Sc- and Ta-codoped o-Hf0.5Zr0.5O2 (Pca2₁), Sc at 3.12% and Ta at 3.12% of the cation sublattice, zero external stress, random alloy modelled by one Hf15Zr15ScTaO64 SQS by HSE (remark: not checked against measurements) -> bulk modulus (Voigt–Reuss–Hill average) 212 GPa, Hill-averaged shear modulus 113 GPa
CuAu-ordered AlAs2Ga, molybdenum substituting for gallium (Mo_{Ga}), chemically ordered alloy by r²SCAN -> molybdenum Bader net charge at a total defect charge of +1 0.96 e
AsGa (F-43m), ordered substitutional alloy with C occupying 1/8 of the Ga sites, F-43m Ga7CAs8 cell, zero net charge, [111] tensile loading, transverse and shear stresses relaxed by r²SCAN (remark: the structure may change to another form before the highest stress; run without spin, though a magnetic state lies lower at the highest stress) -> true stress at 22.5% elongation 9.86 GPa
gaseous RuI2(CO)2, name: dicarbonyldiiodoruthenium by CCSD(T)//ωB97X-D3(BJ) (remark: not checked against measurements) -> ionisation energy (vertical) 8.48 eV, adiabatic ionization energy (AIE) 8.47 eV, adiabatic electron affinity Eea 3.13 eV
gas-phase reaction LaCp2Cl → LaCp2 + Cl by a collision-limit estimate on r²SCAN-D4//PBE0-D3(BJ) (remark: not checked against measurements) -> upper bound on log10(k∞/s⁻¹) at 200 °C -42.0, upper bound on log10(k∞/s⁻¹) at 300 °C -32.0, upper bound on log10(k∞/s⁻¹) at 400 °C -24.9
Zr(NEtMe)4 adsorbed on Si(110), with one H on each top Si atom, coverage 0.60 per nm², intact by HSE06-D3//r²SCAN+rVV10 (remark: not checked against measurements) -> adsorption energy, negative when adsorption is favourable -0.83 eV
non-crystalline In-Ga oxide of metal composition In:Ga = 3:1, In atom (bonded to 5 O at 2.06 to 2.21 Å), quenched sample no. 1, free of defects by r²SCAN with semicore states (remark: such values missed their lab check, which had only other elements; a learned potential made the glass) -> ¹¹⁵In quadrupolar coupling constant C_Q -240 MHz
RuAl (CsCl structure) Σ3 (111)[1-10] STGB containing Al substituted for Ru, 3.24 at/nm² of solute by PBEsol + Landauer transport (remark: the same calculation in r2SCAN missed its lab check on pure metals' clean boundaries; may not be converged) -> ΔγGB (specific resistance change from the clean GB) 0.66 fΩ m², specific resistance 2.15 fΩ m², average electron reflection coefficient 74.9 %, area-normalised Landauer conductance, G/A 0.3479 ×10¹⁵ S/m²